Computed values

| formula | system | method | remark | result |
|---|---|---|---|---|
| Ga- and Nb-codoped o-ZrO2 (Pca2₁), Ga at 6.25% and Nb at 6.25% of the cation sublattice | unstressed, disorder represented by a single Zr28Ga2Nb2O64 quasirandom cell | HSE06 on r²SCAN+rVV10 geometries | not checked against measurements | calculated Eg (counting any defect levels) 4.73 eV |
| anatase TiO2 with 1 Ti replaced by Hf in a supercell of 16 formula units | P-4m2 symmetry, under stress-free conditions | PBEsol | not checked against measurements | calculated Eg 2.16 eV |
| Mg-doped antipolar orthorhombic Pbca ZrO2 with 3.12% Mg on the cation sites and 1.56% charge-compensating O vacancies on the O sites | on a (001) polar-phase template at -3% epitaxial strain, in its own energetically favored orientation, one Zr31MgO63 quasirandom configuration | HSE06 on r²SCAN+rVV10 geometries | not checked against measurements | calculated Eg (counting any defect levels) 5.27 eV |
| Pca2₁ ZrO2 with 6.25% Ce on the cation sites | on a (111) polar-phase template at 0% epitaxial strain, in its own energetically favored orientation, one Zr30Ce2O64 quasirandom configuration | PBEsol | not checked against measurements | calculated Eg (counting any defect levels) 2.08 eV |
| m-phase Hf0.5Zr0.5O2 with P21/c symmetry | on a (001) polar-phase template at +2% epitaxial strain, in its own energetically favored orientation, one Hf16Zr16O64 quasirandom configuration | HSE06 on r²SCAN+rVV10 geometries | not checked against measurements | calculated Eg 5.40 eV |
| tetragonal (P42/nmc) HfO2 with Sn on 6.25% of the cation sites | stress-free, one quasi-random Hf30Sn2O64 cell | LDA | not checked against measurements | calculated Eg (counting any defect levels) 4.09 eV |
| Pca2₁ HfO2 with 6.25% Ti on the cation sites | (111) film, equibiaxial strain -3%, one SQS realization, cell contents Hf30Ti2O64 | r2SCAN | not checked against measurements | calculated Eg (counting any defect levels) 3.43 eV |